Calculated properties

Pb2AlTaO6 [R-3, rhombohedral], point defect Zn_Al, 1 in 4; r2SCAN; substitution energy: 6.19 eV
Ta2Co [I4/mcm, tetragonal], point defect Na_Ta, 1 in 16; HSE06; substitution energy: 4.02 eV
ScNi2Ge2 [I4/mmm, tetragonal], point defect Hf_Sc, 1 in 5; r2SCAN; substitution energy: 0.61 eV
Mg4As3 [I-43d, cubic], point defect Ag_Mg, 1 in 16; r²SCAN+rVV10; substitution energy: 0.79 eV
FrK2As [Fm-3m, cubic], point defect Se_As, 1 in 8; MS1 (remark: doubtful: it includes the strain energy of another functional's geometry); substitution energy: -0.74 eV
SrMgInAl2 [Imm2, orthorhombic], point defect Ba_Sr, 1 in 9; rev-vdW-DF2 (remark: doubtful: it includes the strain energy of another functional's geometry); substitution energy: -0.14 eV
zinc-blende BP [F-43m], Te substituting for B, 1 in 27; r2SCAN; substitution energy: 8.23 eV
Cd2Zn4S5Se [Pm, monoclinic], point defect Al_Cd (next to 3 S and 1 Se), 1 in 4; PBEsol; substitution energy: 0.47 eV
W3Ru [Pm-3n], V substituting for W, 1 in 24; LDA (remark: doubtful: it includes the strain energy of another functional's geometry); substitution energy: -0.54 eV
tetragonal SrTiO3 [I4/mcm], Re substituting for Ti, 1 in 8; LDA (remark: doubtful: it includes the strain energy of another functional's geometry); substitution energy: 5.65 eV
SnS2 (stannic sulfide) [C2/m, monoclinic], point defect P_S, 1 in 24; HSE06+D3(BJ) (remark: doubtful: it includes the strain energy of another functional's geometry); substitution energy: 2.06 eV
WC-type molybdenum monocarbide, point defect Hf_Mo, 1 in 18; PBEsol; substitution energy: 0.63 eV
PdZn8 [I4/mmm, tetragonal], point defect Li_Zn (next to 2 Pd and 10 Zn), 1 in 24; SevenNet-0 (machine-learned potential); substitution energy: -0.70 eV
In2GaP3 [R3, rhombohedral], point defect Pb_In (site 2 of 2), 1 in 16; HSE06; substitution energy: 2.04 eV
CuSnBi [F-43m], Sb substituting for Sn, 1 in 8; LDA (remark: doubtful: it includes the strain energy of another functional's geometry); substitution energy: 0.23 eV
In2Ga2Al3Sb7 [Imm2, orthorhombic], point defect Cd_Al (site 1 of 2), 1 in 6; r2SCAN; substitution energy: 0.75 eV
La2YNi2B2N3 [I4/mmm, tetragonal], point defect O_N (next to 1 B), 1 in 15; HSE06; substitution energy: -2.43 eV
orthorhombic lanthanum indium oxide [Pnma, orthorhombic], point defect Lu_La, 1 in 8; AM05 (remark: doubtful: it includes the strain energy of another functional's geometry); substitution energy: 0.38 eV
W4Ag [I4/m, tetragonal], point defect Cu_Ag, 1 in 5; r2SCAN; substitution energy: -0.79 eV
ε-titanium(II) oxide, point defect Lu_Ti (3-fold site), 1 in 18; PBEsol; substitution energy: 0.28 eV
15R-carborundum, vanadium-on-Si substitution (site 5 of 5), 1 in 35; LDA (remark: doubtful: it includes the strain energy of another functional's geometry); substitution energy: 2.67 eV
CaScZn4 [F-43m, cubic], point defect Ag_Zn, 1 in 16; PBEsol; substitution energy: 0.12 eV
CaGa4O7 [C2/c, monoclinic], point defect Sn_Ga (site 1 of 2), 1 in 8; LDA; substitution energy: 2.42 eV
Zn4HfSnO8 [P2/m], N substituting for O (next to 2 Sn and 2 Zn), 1 in 16; PBEsol; substitution energy: 4.50 eV
B20 PtAl [P213, cubic], point defect Ir_Pt, 1 in 16; TM (remark: doubtful: it includes the strain energy of another functional's geometry); substitution energy: 0.65 eV
Ga7P3As4 [Imm2, orthorhombic], point defect Be_Ga (site 4 of 7), 1 in 14; HSE06; substitution energy: 1.20 eV
Cu (copper), point defect Mo_Cu, 1 in 27; PET-OMat-S (machine-learned potential); substitution energy: 1.94 eV
Ga5Al2Sb7 [Cm, monoclinic], point defect Ge_Ga (site 5 of 5), 1 in 15; PBEsol (remark: doubtful); substitution energy: 0.82 eV
Ru3Co4Ge2Si2 [P3m1, trigonal], point defect Fe_Ru (7-fold site), 1 in 9; PBEsol; substitution energy: -0.29 eV
geikielite (magnesium titanium trioxide), point defect Ag_Mg, 1 in 8; PBEsol; substitution energy: 6.55 eV
Au3In3BiSb2 [P3m1, trigonal], point defect Ga_Au (next to 4 In and 4 Sb), 1 in 12; r2SCAN (remark: doubtful); substitution energy: 0.61 eV
KCuSe [P63/mmc], Br substituting for Se, 1 in 8; PBEsol; substitution energy: 1.13 eV